Computed values

formula	symmetry	experimental value	theory	remark	formation energy [eV per atom]
double perovskite Ba2ScSbO6	-	-	DFT-PBEsol	-	-2.8
MgSiO3	Ibam	MgSiO3 (phase not stated): formation enthalpy -370.2 kcal/mol (298 K)	DFT-r2SCAN	-	-3.0
SrLuCuS3	Cmcm	-	DFT-r2SCAN	-	-1.9
TiNb2Ru5Al2	P4/mmm	-	DFT (LDA)	-	-0.6
In3Al2P4Sb	Imm2	-	r²SCAN+rVV10	doubtful: it includes the strain energy of another functional's geometry	-0.4
MoPd3	I4/mmm	-	SevenNet-0 (machine-learned potential)	-	-0.1
LaAuO2	R-3m	-	r²SCAN+D4	doubtful: it includes the strain energy of another functional's geometry	-2.4
BaCaPdGa	R3m	-	PET-OMAD-S (machine-learned potential)	-	-0.5
Sc2InSbTe6	Cm	-	r²SCAN+D3(BJ)	-	-0.8
BeHf	Cmcm	-	DFT-r2SCAN	-	-0.1
RbNaSn2Cl6	R3	-	DFT-PBEsol	-	-1.4
PbSnSe2	P4/mmm	-	DFT-HSE06	-	-0.5